At the rVV10 level, monoclinic I (iodine) (P2/c) (+1% biaxial strain in the (001) plane) shows an energy relative to the unstrained cell of 0.277 meV/atom and a mean in-plane stress, positive in tension of 0.104 GPa.
At the SevenNet-0 (machine-learned potential) level, tetragonal Ni₄Nb₄SiGe₃ (I4mm) (-0.75% uniaxial strain along [110]) (remark: without LO-TO splitting) shows a highest zone-center phonon of 364 cm-1.
According to evGW0@r2SCAN, trigonal BSe (boron monoselenide) (P3̄m1) (on the lattice of BS) has a calculated band gap of 2.89 eV.
According to r2SCAN+rVV10, monoclinic Tl₃SrBa₂S₃Cl₃ (Cm) has a volume of 32.2 Å³/atom.
According to LDA, monoclinic AlCu₄ (C2/m) has a volume of 11.3 Å³/atom.
According to r²SCAN, InTi₂C MAX phase (-0.75% uniaxial strain along [0001]) has a mean transverse strain of 0.116 %.
At the MACE-MPA-0 (machine-learned potential) level, Rh4AgLi (Pmmm) shows a lowest optical phonon at the zone centre (negative if imaginary) of 63.45 cm⁻¹.
At the HSE06 level, rhombohedral GaCu₂La (R3̄m) (remark: without LO-TO splitting) shows a highest zone-center phonon of 198 cm-1.